orthorhombic Ca5Si2Bi (space group Fmmm), neutral Ca interstitial (Ca_i), relative to the pure elements, supercell of 32 atoms by PET-OMat-S (machine-learned potential) → defect formation enthalpy ΔHf 2.5 eV
InNbO3, neutral In-on-Nb antisite defect (In_Nb) in a sheet, relative to the pure elements, supercell of 30 atoms by MACE-MPA-0 (machine-learned potential) → defect formation enthalpy ΔHf 4.1 eV
monoclinic Rb2CaThSe4 (space group P2/m), neutral Th vacancy (V_Th), relative to the pure elements, supercell of 32 atoms by PET-OMat-S (machine-learned potential) → defect formation enthalpy ΔHf 9.8 eV
PtCu6Zn (space group P4/mmm), neutral Zn vacancy, 32-atom cell, from the pure elements by DFT-HSE06 (remark: doubtful: it includes the strain energy of another functional's geometry) → defect formation enthalpy ΔHf 1.4 eV
tetragonal Pd4NiAlP (space group P4/mmm), neutral Ni vacancy (V_Ni), relative to the pure elements, supercell of 28 atoms by DFT-PBEsol → defect formation enthalpy ΔHf 1.0 eV
monoclinic La3Ag5Zn6 (space group C2/m), neutral La vacancy (V_La) (18-fold site), relative to the pure elements, supercell of 28 atoms by PET-OMAD-S (machine-learned potential) → defect formation enthalpy ΔHf 2.4 eV
rhombohedral Hf2ZnC (space group R-3m), neutral Zn vacancy (V_Zn), relative to the pure elements, supercell of 28 atoms by DFT-PBEsol → defect formation enthalpy ΔHf 1.7 eV
Zr2BTe (space group P63/mmc), neutral Zr vacancy, 32-atom cell, from the pure elements by PET-OMat-S (machine-learned potential) → defect formation enthalpy ΔHf 4.9 eV
hexagonal Ta4Cr3 (space group P6/mmm), neutral Cr vacancy (V_Cr), Cr-rich environment, 28 atoms per supercell by SevenNet-l3i5 (machine-learned potential) → defect formation enthalpy ΔHf 2.5 eV
tetragonal InGa2AlP4 (space group I-4), neutral In-on-Ga antisite defect (In_Ga) (site 1 of 2), relative to the pure elements, supercell of 40 atoms by SevenNet-0 (machine-learned potential) → defect formation enthalpy ΔHf 0.6 eV
hexagonal Mg15Mn (space group P-6m2), neutral Mg vacancy (V_Mg) (site 5 of 5), Mg-rich environment, 48 atoms per supercell by rMS-RPBEl (remark: doubtful: it includes the strain energy of another functional's geometry) → defect formation enthalpy ΔHf 0.9 eV
tetragonal Ca8As5Se (space group I-4), neutral C interstitial (C_i), relative to the pure elements, supercell of 28 atoms by PET-OMAD-S (machine-learned potential) → defect formation enthalpy ΔHf 2.7 eV
triclinic MgBi4O8 (space group P-1), neutral Bi vacancy (V_Bi) (site 2 of 3), relative to the pure elements, supercell of 26 atoms by DFT-r2SCAN → defect formation enthalpy ΔHf 5.9 eV
orthorhombic In5Al2Sb7 (space group Imm2), neutral Sb vacancy (V_Sb) (site 1 of 4), relative to the pure elements, supercell of 28 atoms by DFT-HSE06 (remark: doubtful: it includes the strain energy of another functional's geometry) → defect formation enthalpy ΔHf 3.1 eV
monoclinic InGa7Se4S4 (space group Pm), neutral Ga interstitial (Ga_i), relative to the pure elements, supercell of 32 atoms by HSE06+D3(BJ) (remark: doubtful: it includes the strain energy of another functional's geometry) → defect formation enthalpy ΔHf 2.0 eV
rhombohedral Cd5Zn2S6Se (space group R3m), neutral S vacancy (V_S) (site 3 of 6), relative to the pure elements, supercell of 42 atoms by DFT-HSE06 → defect formation enthalpy ΔHf 3.0 eV
K2GeCl6 (space group I4/m), neutral H interstitial, 36-atom cell, from the pure elements by optPBE-vdW (remark: doubtful: it includes the strain energy of another functional's geometry) → defect formation enthalpy ΔHf 0.7 eV
tetragonal Y2Ni4AlSi3 (space group P-4m2), neutral Si vacancy (V_Si) (4-fold site), relative to the pure elements, supercell of 30 atoms by DFT-HSE06 (remark: doubtful: it includes the strain energy of another functional's geometry) → defect formation enthalpy ΔHf 3.4 eV
orthorhombic In4Ga4As3Sb5 (space group Pmm2), neutral As vacancy (V_As) (site 2 of 3), relative to the pure elements, supercell of 32 atoms by PET-OMAD-S+D3(BJ) (machine-learned potential) → defect formation enthalpy ΔHf 2.2 eV
Ta2PdSe6 (space group C2/m), neutral Se vacancy (site 2 of 3), 27-atom cell, from the pure elements by r2SCAN+rVV10 → defect formation enthalpy ΔHf 2.4 eV
tetragonal Ba2LaPd4Sn3 (space group P-4m2), neutral Pd vacancy (V_Pd) (site 2 of 3), relative to the pure elements, supercell of 30 atoms by DFT-PBEsol → defect formation enthalpy ΔHf 1.3 eV
tetragonal SrScPt2In (space group I-4m2), neutral Sc vacancy (V_Sc), relative to the pure elements, supercell of 25 atoms by DFT-PBEsol → defect formation enthalpy ΔHf 2.2 eV
Mg4LaZn8 (space group C2/m), neutral Zn-on-Mg antisite (site 1 of 2), 26-atom cell, from the pure elements by DFT-HSE06 (remark: doubtful: it includes the strain energy of another functional's geometry) → defect formation enthalpy ΔHf 0.0 eV
cubic Ta3In (space group Pm-3n), neutral Ta vacancy (V_Ta), Ta-rich environment, 32 atoms per supercell by PET-MAD-S 1.6 (machine-learned potential) → defect formation enthalpy ΔHf 2.5 eV
cubic Ra2FeTaO6 (space group Fm-3m), neutral O vacancy (V_O), relative to the pure elements, supercell of 40 atoms by MS1 (remark: not the ground state; doubtful: it includes the strain energy of another functional's geometry) → defect formation enthalpy ΔHf 3.7 eV
rhombohedral HfTi3CrC5 (space group R3m), neutral Hf-on-Cr antisite defect (Hf_Cr), relative to the pure elements, supercell of 40 atoms by DFT-r2SCAN (remark: doubtful: a missing or small moment may come from starting with too little spin, or none) → defect formation enthalpy ΔHf -2.0 eV
monoclinic In5NP4 (space group Cm), neutral In interstitial (In_i), relative to the pure elements, supercell of 30 atoms by LAK (remark: doubtful: it includes the strain energy of another functional's geometry) → defect formation enthalpy ΔHf 1.4 eV
Rh6PtGa (space group C2/m), neutral Ga-on-Rh antisite (next to 2 Ga, 2 Pt and 8 Rh), 32-atom cell, from the pure elements by DFT-PBEsol → defect formation enthalpy ΔHf -1.0 eV
monoclinic Cd6SSe3Te2 (space group Cm), neutral F interstitial (F_i), relative to the pure elements, supercell of 24 atoms by DFT-PBEsol → defect formation enthalpy ΔHf -1.8 eV
hexagonal BaPtZn (space group P63/mmc), neutral Pt vacancy (V_Pt), relative to the pure elements, supercell of 24 atoms by DFT-HSE06 (remark: doubtful: it includes the strain energy of another functional's geometry) → defect formation enthalpy ΔHf 2.0 eV
trigonal WMo5N3 (space group P3m1), neutral N vacancy (V_N) (site 3 of 3), relative to the pure elements, supercell of 36 atoms by DFT-HSE06 (remark: doubtful: it includes the strain energy of another functional's geometry) → defect formation enthalpy ΔHf 1.4 eV
orthorhombic MgFeCr4O8 (space group Imm2), neutral O vacancy (V_O) (site 2 of 4), relative to the pure elements, supercell of 28 atoms by DFT-PBEsol → defect formation enthalpy ΔHf 4.7 eV